Calculated properties

Crystal & Case & Method & Remark & Result \\
\hline
SiH$_2$CH$_3$/C54-TiSi$_2$(111) (Si termination, CH$_3$ precoverage 10.3 nm⁻²) & cell cross-section 1.36 nm^2 & rev-vdW-DF2 & the surface itself rearranges; the layer rearranges into a higher form than its reference, and a lower one may exist; the layer has a lower arrangement that the search missed; may include a further rebuilding of the surface & shortest bond from adsorbate Si to surface Si 2.46 Å; C-H bond length within the adsorbate 1.10 Å; C-Si bond length within the adsorbate 1.90 Å; Si-H bond length within the adsorbate 1.50 Å \\
SiH$_2$CH$_3$ on Mo$_3$Si(110) with Si termination and an O precoverage of 17.0 per nm² & cell cross-section 1.35 nm^2 & rev-vdW-DF2 & the surface itself rearranges; the layer rearranges into a lower form than its reference; the layer has a lower arrangement that the search missed; the search may have missed a lower arrangement of the layer; may include a further rebuilding of the surface & shortest bond from adsorbate Si to surface Si 2.35 Å; C-H bond length within the adsorbate 1.10 Å; C-Si bond length within the adsorbate 1.87 Å; longest Si-H bond length within the adsorbate 1.50 Å \\
SiH$_2$CH$_3$ on NiSi(111) with mixed Ni/Si termination and an iPr-amd precoverage of 1.3 per nm² & 1.54 nm² cell, iPr-amd: N,N'-diisopropylacetamidinate & rev-vdW-DF2 & - & shortest bond from adsorbate Si to surface Si 2.36 Å; C-H bond length within the adsorbate 1.10 Å; C-Si bond length within the adsorbate 1.89 Å; Si-H bond length within the adsorbate 1.50 Å \\
SiH$_2$CH$_3$ adsorbate on the Si termination of CoSi$_2$(111) with an existing CH$_2$CHCH$_2$ adlayer (6.3 CH$_2$CHCH$_2$ nm⁻²) & cell cross-section 1.12 nm^2 & rev-vdW-DF2 & the surface itself rearranges; the layer rearranges into a higher form than its reference, and a lower one may exist; the search may have missed a lower arrangement of the layer & shortest bond from adsorbate Si to surface Si 2.27 Å; shortest bond from adsorbate Si to surface Co 2.47 Å; shortest bond from adsorbate H to surface Co 1.61 Å; C-H bond length within the adsorbate 1.10 Å; C-Si bond length within the adsorbate 1.89 Å; longest Si-H bond length within the adsorbate 1.68 Å \\
SiHCl2 adsorbed on Si-terminated tetragonal WSi2(112) precovered with 6.4 Br per nm² & 1.24 nm² cell & rev-vdW-DF2 & the surface itself rearranges; the layer rearranges into a higher form than its reference, and a lower one may exist; the layer has a lower arrangement that the search missed & shortest bond from adsorbate Si to surface Si 2.36 Å; longest Cl-Si bond length within the adsorbate 2.07 Å; Si-H bond length within the adsorbate 1.49 Å \\
SiHCl$_2$ adsorbate on the Si termination of NiSi$_2$(111) with an existing CH$_2$CHCH$_2$ adlayer (5.2 CH$_2$CHCH$_2$ nm⁻²) & cell cross-section 1.15 nm^2 & rev-vdW-DF2 & the surface itself rearranges; the layer has a lower arrangement that the search missed; the search may have missed a lower arrangement of the layer & shortest bond from adsorbate Si to surface Si 2.46 Å; longest Cl-Si bond length within the adsorbate 2.10 Å; Si-H bond length within the adsorbate 1.48 Å \\
SiH$_3$SiHSiH$_3$ adsorbate on the Si termination of NbSi$_2$(10-12) with an existing N(CH$_3$)$_2$ adlayer (3.9 N(CH$_3$)$_2$ nm⁻²) & cell cross-section 1.53 nm^2 & rev-vdW-DF2 & the surface itself rearranges; the layer rearranges into a higher form than its reference, and a lower one may exist; an adsorbed state may be short-lived & shortest bond from adsorbate Si to surface Si 2.31 Å; shortest bond from adsorbate Si to surface Nb 2.64 Å; shortest bond from adsorbate H to surface Nb 1.87 Å; longest Si-H bond length within the adsorbate 1.75 Å; longest Si-Si bond length within the adsorbate 2.58 Å \\
SiBrCH$_3$ on the Mo/Si-terminated (110) surface of tetragonal MoSi$_2$ & - & rev-vdW-DF2 & some starts fell apart, so it may be short-lived & shortest bond from adsorbate Si to surface Si 2.33 Å; shortest bond from adsorbate Si to surface Mo 2.51 Å; shortest bond from adsorbate Br to surface Mo 2.79 Å; C-H bond length within the adsorbate 1.10 Å; C-Si bond length within the adsorbate 1.89 Å; Si-Br bond length within the adsorbate 2.52 Å \\